Simulation summary

## GaScAl2N4 in R-3m
DFT-PBEsol results
volume: 9.3 Å³/atom